First-principles data

| compound | space group | system | theory | remark | result |
|---|---|---|---|---|---|
| aqueous cleavage of the Si-N bond of Si(OH)-NH at a corner of the cage Si4(NH)6, whose other corners bear H (a cluster model of silicon nitride) by acid hydrolysis with H3O⁺ | - | plus 3 explicit H2O, etchant conc. 1 M, proceeding associatively | ωB97M-V/C-PCM//B3LYP-D4 | this method missed its lab check; in ωB97M-V/SMD it lies below a neighboring minimum, so is no barrier from that side | Gibbs energy of the Si–N cleavage/H-transfer transition state TS2 at 25 °C relative to the reactants at infinite separation -18.3 kJ/mol |
| single Ga atom on unsupported single-vacancy (SV) graphene, one C removed and the 3 vacancy-edge atoms exchanged for N | - | - | r2SCAN+rVV10 | this method missed its lab check | −ΔE_ads at the most stable site, relative to the free atom 4.51 eV; saddle-point energy for permeation relative to the free atom -1.49 eV; energy change on moving one Ga atom from the bulk to its most stable site -1.48 eV; energy change on moving one Ga atom from the bulk to the transition state for crossing the sheet 1.54 eV; energy change from an adatom on the pristine sheet to the most stable site -3.53 eV; energy difference between the penetration transition state and an adatom on the pristine sheet, positive if the transition state is higher -0.51 eV |
| HfSiO4 | I41/amd | N on O's site next to a vacancy of O, charge +1, atom: O with 2 Si at 1.65 to 1.83 Å and 1 Hf at 2.25 Å, 3.0 Å from the defect | HSE06 ΔSCF on r2SCAN geometries | such values missed their lab check | O 1s core-level shift relative to the perfect crystal 1.14 eV |
| thermal ALD of Ru on Ru(0001) from Ru(cymene)(chd), then NH3, then H2 | - | doses: 10 Pa for 2 s then 100 Pa for 10 s then 100 Pa for 10 s, with 5 s purges, chd: 1,3-cyclohexadiene, cymene: p-cymene | a mean-field microkinetic model on optB88-vdW//rev-vdW-DF2 (worse than guessing on published processes) | this model missed its lab check; the model has no sink for the precursor's carbon, so any that stays limits growth; no growth of Ru; that may be false, as this functional puts deposition too far uphill | net number of Ru atoms deposited per unit area per cycle at 200 °C 0.00 atoms/nm² |
| gas-phase ion-pair formation e⁻ + BMeBr2 → BMeBr⁺ + Br⁻ + e⁻ | - | - | ωB97M-V//ωB97X-D3(BJ) | not checked against measurements | thermodynamic energy threshold E_thr at 0 K 7.65 eV |
| gaseous AlBr3⁺ | - | doublet, cation of: aluminium tribromide | ωB97X-D3(BJ) | - | harmonic frequency 1 of 6 (lowest to highest) 77 cm⁻¹; harmonic frequency 2 of 6 (lowest to highest) 127 cm⁻¹; harmonic frequency 3 of 6 (lowest to highest) 130 cm⁻¹; harmonic frequency 4 of 6 (lowest to highest) 245 cm⁻¹; harmonic frequency 5 of 6 (lowest to highest) 330 cm⁻¹; harmonic frequency 6 of 6 (lowest to highest) 630 cm⁻¹ |
| neutral Tc atom interacting with a neutral Ta atom in vacuum | - | b = 0 trajectory on the lowest electronic state found, as a function of relative translational energy | scalar-relativistic ωB97M-V | not checked against measurements | minimum internuclear distance at a collision energy of 300 eV 0.933 Å; minimum internuclear distance at a collision energy of 1000 eV 0.709 Å; minimum internuclear distance at a collision energy of 3000 eV 0.523 Å |
| bare Mo(110) | - | C atom (bonded to 3 H and C; C-C 1.52 Å) of intact adsorbed ZnEt2, coverage 0.89 per nm² | PBEsol ΔSCF on r2SCAN+rVV10 geometries | not checked against measurements; at best metastable, as a reacted form is lower | C 1s core-level shift vs. C bonded to 3 H and C in gaseous DEZ (adsorbate-free surface work function added) -1.20 eV |
| an O vacancy near the interface of amorphous SiO2 on amorphous InGaZnO4 | - | 4.1 Å into the amorphous SiO2 from interface 1, at a site bonded to 2 Si | HSE | one site in one model; one charge is only metastable; not converged with the cell's size; this method missed its lab check; includes rebonding | configuration-coordinate difference ΔQ between the +1 and 0 charge states 13.4 amu^½ Å |
| diamond cubic Si | - | Cr on a lattice site, total magnetic moment 2 μB for q = 0 and 3 μB for q = -1 | r2SCAN + one-dimensional multiphonon theory with HSE06 coupling | may be a broken-symmetry spin state; one charge would lose its carrier to a band; the carrier changes its orbital on the way; such values missed their lab check badly, and real capture can be far faster | σn(T = 300 K) for direct multiphonon capture of an electron at a defect of charge 0 1.2e-16 cm² |
| Ta | Im-3m | in shear on (112) along [11-1], other stresses relaxed | GGA-PBEsol | not checked against measurements; the functionals may not fail in the same way | shear strain (engineering) at peak stress 42 % |
| conversion of aqueous [Ni(H2O)6]²⁺ to [Ni(C6H4NO2)(H2O)4]⁺ with uptake of one C6H4NO2⁻ and loss of 2 H2O | - | ligand, in any protonation state: picolinate | LC-ωPBE-D3(BJ)/SMD//B3LYP-D4 with no outer waters | the same calculation in ωB97M-V/SMD missed its lab check; the method's mean absolute error on like measurements is 8.8 log units | log K for binding at 25 °C 15.1 |
| melt-quenched amorphous InGaZnO4 (quench rate 3 K/ps) | - | Ga atom (bonded to 4 O; 3.92 Å from the defect) at an O vacancy (charge 0; the missing O was bonded to 1 In, 1 Ga and 1 Zn; nearest metals In at 1.7 Å, Zn at 2.0 Å, Ga at 2.1 Å, Zn at 2.8 Å and Ga at 3.1 Å) | LAK on r2SCAN geometries | such values missed their lab check; a learned potential made the glass; it may ionize in a larger cell | ⁷¹Ga NMR quadrupolar coupling parameter C_Q -17.1 MHz |
| kingstonite (Rh3S4) | - | r²SCAN geometry, c < a < b setting | r2SCAN + SOC + Boltzmann transport with a constant relaxation time | the same calculation in r2SCAN missed its lab check on Hall coefficients for a constant mean free path; the mean Hall coefficient's sign depends on the scattering that is assumed | orientationally averaged weak-field ordinary Hall coefficient at 295 K -1.50 ×10⁻¹⁰ m³/C |
| polar orthorhombic (Pca21) ZrO2 with Y on 6.25% of the cation sites and Ta on 6.25% of the cation sites | - | (001) film at +2% biaxial strain, one quasi-random Zr28Y2Ta2O64 cell, uniform polarization reversal through the tetragonal structure | r2SCAN+rVV10 | the tetragonal structure is no minimum here, so the path may pass by others | mean anion shift relative to the cation sublattice 0.513 Å; path-averaged dynamical charge of the anion -1.89 e |
| the gas-phase reaction PbH2 → Pb + H2 | - | - | PBE0-D3(BJ) | - | absolute value of the TS imaginary frequency 1787 cm⁻¹; Pb-H distance of the breaking bond at the TS 1.933 Å; d‡(H···H), forming bond 1.181 Å |
| the gas-phase oxidative addition Rh(CH2CHCH2)(CO) + HI → RhH(CH2CHCH2)I(CO) | - | - | r2SCAN-D4//ωB97X-D3(BJ) | the same calculation in ωB97M-V missed its lab check on transition metals' reaction enthalpies | enthalpy of reaction at 298 K -163.2 kJ/mol |
| β-Si3N4(0001) with 6.0 NH2 and 6.0 NH per nm² | - | band of the rock of NH2 bonded to Mo (one mode per cell) at the reacting site after the step N-MoF5* + NH3 → N-MoF4(NH2)* + HF (earlier: MoF6 binds at N-H and loses F as HF; one surface proton had also moved), 1.5 nm² cell | rev-vdW-DF2 | not checked against measurements; the product may have lower forms | absolute IR intensity A per cell (E-field perpendicular to the surface) 9.6 km/mol |
| GaN:Sc (29.2 cat%), layered hexagonal structure with the layers fixed flat | - | stress-free, Ga34Sc14N48 SQS supercell, one configuration | r2SCAN+rVV10 | - | ECN(Ga) 4.0; average bond length of Ga 1.993 Å; ECN(Sc) 4.7; average bond length of Sc 2.122 Å; ECN(N) 4.1; average bond length of N 2.027 Å |
| zinc blende ZnO with Mg on 4.17% of the cation sites | - | stress-free, one quasi-random Zn46Mg2O48 cell | r2SCAN+rVV10 | - | mean Bader net atomic charge on zinc 1.28 e; mean Bader net atomic charge on magnesium 1.73 e; mean Bader net atomic charge on oxygen -1.30 e |
| near-interface V_O in a HfO2/SiO2/Si(110) heterostructure | - | site bound to 3 Hf in a-HfO2, 0.9 Å away from interface 2, the first between SiO2 and HfO2 | r²SCAN | one site in one model; shallow levels aren't counted; a lower structure may be missing | q(EF = E_VBM), Si 2 e; q at EF = E_CBM of Si 0.00 e |
| the gas-phase ion-pair formation e⁻ + Fe(CO)3(SMe2) → Fe(CO)3⁻ + Me2S⁺ + e⁻ | - | - | r2SCAN-D4//ωB97X-D3(BJ) | not checked against measurements; a ground state's spin is unsure | thermodynamic energy threshold E_thr at 0 K 7.87 eV |
| 4-atom tantalum cluster supported on bare β-Mo2N(001) | - | lowest total energy among the structures sampled, no cluster-surface reaction | r2SCAN+rVV10 | this method missed its lab check; rests on an intact structure that is metastable against reacting with the surface; the slab's magnetism may be an artefact | energy gain per atom on clustering of isolated adatoms (positive if clustering is favorable) 0.83 eV; energy to remove one atom from the cluster as an isolated adatom 1.80 eV; formation energy per atom relative to the bulk metal 1.19 eV; average binding energy per atom of the supported cluster, free-atom reference (positive = bound) 7.12 eV; dissociation energy into adsorbed 2-atom and 2-atom clusters 2.15 eV |
| gaseous OsO2Cl2 | - | name: dichlorodioxoosmium | ωB97M-V//ωB97X-D3(BJ) | - | Os 5d character of the excess-electron orbital in the relaxed anion 50 %; O 2p character of the excess-electron orbital in the relaxed anion 42 %; Cl 3p character of the excess-electron orbital in the relaxed anion 6 %; r_rms of the extra electron's orbital in the relaxed anion 1.6 Å |
| an isolated pair of neutral Cr and Te atoms | - | lowest electronic state found, head-on collision, by centre-of-mass energy | scalar-relativistic PBE0 | not checked against measurements | minimum internuclear distance at a collision energy of 1 eV 1.932 Å; minimum internuclear distance at a collision energy of 3 eV 1.838 Å; minimum internuclear distance at a collision energy of 10 eV 1.652 Å; minimum internuclear distance at a collision energy of 30 eV 1.412 Å; minimum internuclear distance at a collision energy of 100 eV 1.127 Å; minimum internuclear distance at a collision energy of 300 eV 0.864 Å |
| gaseous P(SiH3) | - | name: (silyl)phosphorus | ωB97X-D3(BJ) | - | stockholder (Hirshfeld) charge on P -0.02 e; q_Hirshfeld(SiH3) 0.02 e; Hirshfeld Nα − Nβ for the P atom 1.77; Hirshfeld-partitioned spin population of the silyl substituent 0.23 |
| amorphous 3:1:2 indium-gallium-zinc oxide | - | O atom (bonded to 1 In and 3 Zn; 2.68 Å from the defect) at an O vacancy (charge 0; the missing O was bonded to 1 In, 1 Ga and 2 Zn; nearest metals Ga at 1.7 Å, In at 1.9 Å, Zn at 2.4 Å, Zn at 2.9 Å and Zn at 2.9 Å) | r²SCAN | such values missed their lab check; a learned potential made the glass; includes a lasting rearrangement of the glass | C_Q (e²qQ/h) of ¹⁷O -1.25 MHz; EFG tensor asymmetry 0.83 |
| the gas-phase dissociative electron attachment e⁻ + c-C5H10 → C5H9 (SMILES [CH]1CCCC1) + H⁻ | - | parent molecule: cyclopentane | PBE0-D3(BJ)//ωB97X-D3(BJ) | not checked against measurements | thermodynamic energy threshold E_thr at 0 K 3.30 eV |
| LaRuGe | P4/nmm, #129 | r2SCAN-optimized geometry | PBEsol + Boltzmann transport with a constant mean free path | the same calculation in r2SCAN missed its lab check | Hall carrier density at 295 K from the absolute value of the average Hall coefficient 3.30 ×10²² cm⁻³; Hall mobility at 295 K divided by the mean free path in nm 1.19 cm² V⁻¹ s⁻¹ |
| Ge dangling bond back-bonded to two Ge and one O near the Al2O3/Ge(001) interface | - | 0.3 Å into the Ge from interface 2, the lower (001) face of Ge against Al2O3, total charge 0, reaction: Ge• + H2 → Ge-H + H | RPBE + transition-state theory with a kT/h prefactor | one path at one site in one model; the released atom ends up bonded, not free; an end point may not be fully relaxed; more than one step, with one saddle converged; not checked against measurements | log10 of the reverse-reaction rate per second with zero-point vibrational energy correction, 125 °C 7.1; log10 of the reverse-reaction rate per second with zero-point vibrational energy correction, 400 °C 9.7 |
| hexagonal CdSe | - | Sb incorporated on the Cd sublattice | r2SCAN+rVV10 with HSE06 band edges | a further charge may be stable; a charge may not be stable | most positive stable charge state 2 e |
| solid Sn2(OiPr)2Cl2 | - | crystal of discrete molecules packed in P21/c, 2 f.u. in the primitive cell | r2SCAN-D4//rev-vdW-DF2 | the same calculation in rev-vdW-DF2 missed its lab check on differences between like compounds; melting and decomposition are ignored; this method overstates metal-organics' vapor pressures, on average over tenfold; the molecule's bonding changes as it leaves the crystal | log10 VP (Pa, 25 °C) -2.9; log10 VP (Pa, 125 °C) 2.4; log10 VP (Pa, 175 °C) 4.1; log10 VP (Pa, 225 °C) 5.5; equilibrium sublimation temperature at p = 1 Torr 392 K |